Simulation summary

Crystal & Symmetry & System & Functional & Remark & Result & experiment \\
\hline
GaInS$_{3}$ & P6$_{1}$, no. 169 & - & HSE & - & complexity factor of the holes in HSE06 2.5; hole mass in HSE06, in the lightest direction 1.80 mₑ; hole mass in HSE06, in the heaviest direction 4.62 mₑ; least vertical distance from the holes' band to the next, near its edge, in HSE06 0.01 eV; assured complexity factor of the holes in HSE06 2.4; assured density-of-states mass of the holes in HSE06 4.88 mₑ & - \\
Cu2GeSe2S & Cmc21 & - & r²SCAN+rVV10 & - & volume 20.1 Å³ per atom & - \\
CuHfSi$_{2}$ & P4/nmm, no. 129 & - & r²SCAN+rVV10 & - & volume 14.9 Å³ per atom & - \\
nickel niobate (NiNb$_{2}$O$_{6}$) & P4$_{2}$/mnm, no. 136 & - & r²SCAN & - & density 5.58 g/cm³; energy above competing phases 29 meV/atom; cohesive energy 6.36 eV/atom & - \\
K$_2$ZnS$_2$ (potassium zinc sulfide) & Ibam & face: (0 1 0), rich: S & r²SCAN+rVV10 & - & surface energy of the lowest termination of (010) at the S-rich limit 0.30 J/m² & - \\
ScZnGa2 & P4/mmm & (101) surface & LDA & - & work function 4.23 eV & - \\
Sb$_{2}$Si$_{3}$O$_{9}$ & P6$_{3}$/m, no. 176 & - & r²SCAN+D4 & - & shear modulus 42 GPa; Young's modulus 98 GPa & - \\
Ta$_{2}$BaNa$_{2}$O$_{7}$ & I4/mmm, no. 139 & - & r²SCAN+rVV10 & - & formation energy -2.99 eV per atom & - \\
magnesium sesquicarbide (Mg$_{2}$C$_{3}$) & C2/m, no. 12 & Zn$_{\mathrm{i}}$ center & r²SCAN & with the framework broken & binding energy of one added Zn atom -4.93 eV & - \\
CoY$_{6}$Te$_{2}$ & Amm2, no. 38 & - & r²SCAN & - & shear modulus 34 GPa; Young's modulus 84 GPa & - \\
Bi$_{3}$SbS$_{6}$ & P2$_{1}$/m, no. 11 & - & r²SCAN+rVV10 & - & volume 26.0 Å³ per atom & - \\
GaRh$_{2}$Sr$_{2}$ & C2/c, no. 15 & - & r²SCAN & - & formation energy -0.53 eV per atom & - \\
Al$_{4}$BaSe$_{7}$ & Pc, no. 7 & - & HSE & - & theoretical least direct gap 3.34 eV & - \\
Al$_{9}$Pd$_{2}$Ca$_{3}$ & Immm, no. 71 & (0 1 2) surface plane & r²SCAN+rVV10 & - & work function 3.50 eV & - \\
tungsten tetraboride (WB$_{4}$) & P6$_{3}$/mmc, no. 194 & - & r²SCAN & - & formation energy 0.19 eV per atom & - \\
Co6Ga5Ge & Cmmm & - & r²SCAN, from the Fermi surface & - & mean plasma frequency 4.24 eV & - \\
In$_{3}$AgP$_{2}$Se$_{2}$ & P-4m2, no. 115 & - & r²SCAN+rVV10 & - & bulk modulus 61 GPa & - \\
Gd2ZrO5 & Cmcm & - & r²SCAN & - & volume 16.2 Å³ per atom & - \\
sulvanite copper tantalum sulfide & - & (1 0 0) surface plane & r²SCAN & - & semilocal ionisation energy 4.74 eV; semilocal electron affinity 2.62 eV & - \\
MgInGaTe4 & I-4 & - & HSE06+D3 & - & volume 31.6 Å³ per atom & - \\
Zn$_{9}$Rh$_{2}$Sr & I4$_{1}$/amd, no. 141 & - & r²SCAN & - & formation energy -0.34 eV per atom & - \\
Ce2Fe12Co5 & R-3m & - & r²SCAN & - & surface energy of the lowest termination of the easiest face 1.20 J/m²; work function of the lowest termination of the easiest face 2.65 eV & - \\
AlSiS & R-3m, no. 166 & - & the study of doping limits (r²SCAN+rVV10, against HSE06's band edges) & - & n-type doping limit below the conduction-band bottom -0.245 eV; p-type doping limit above the valence-band top -0.73 eV & - \\
PdSbO$_{4}$ & Cmmm, no. 65 & - & r²SCAN & - & shear modulus 65 GPa; Young's modulus 176 GPa & - \\
tungsten pentoxide (W$_{2}$O$_{5}$) & P2/m, no. 10 & - & r²SCAN+U+rVV10 & - & formation energy -2.08 eV per atom & W2O5 (phase not stated): formation enthalpy = -337.9 kcal/mol (298 K) \\
SrCu4Si2 & Cmmm & (010) surface, slab: large & learned potential, on a structure that it relaxed and DFT didn't & - & adsorption energy of C by a learned potential, on a structure that it relaxed and DFT didn't 3.55 eV & - \\
CdMg$_{2}$Te$_{3}$ & Cc, no. 9 & - & the study of doping limits (r²SCAN, against HSE06's band edges) & - & n-type doping limit below the conduction-band bottom 0.087 eV; p-type doping limit above the valence-band top 0.16 eV & - \\
Ta$_{2}$Ba$_{2}$O$_{7}$ & Cmcm, no. 63 & - & derived from HSE06, and from the study of self-trapping (r²SCAN, with the carrier's self-interaction removed), with any spin-orbit correction & - & theoretical band gap, with any spin-orbit shift, less the depth of the self-trapped electron's level 3.47 eV & - \\
V$_{2}$B$_{3}$ & Cmcm, no. 63 & (1 5 1) surface plane & r²SCAN & - & work function 4.25 eV & - \\
Be$_{4}$CdTe$_{5}$ & I-4m2, no. 119 & - & HSE & - & theoretical least direct gap 2.50 eV; theoretical band gap with spin-orbit coupling 2.22 eV & - \\
Ga$_{4}$LiNa$_{3}$Se$_{6}$ & C2/m, no. 12 & (1 3 1) surface plane & r²SCAN+rVV10 & - & ionization energy 4.88 eV & - \\
Nb$_{6}$NaTe$_{6}$Se$_{2}$ & P-3, no. 147 & - & r²SCAN+rVV10 & - & density 7.30 g/cm³; energy above competing phases 23 meV/atom; cohesive energy 4.84 eV/atom; states at Fermi level 0.29 per eV per atom & - \\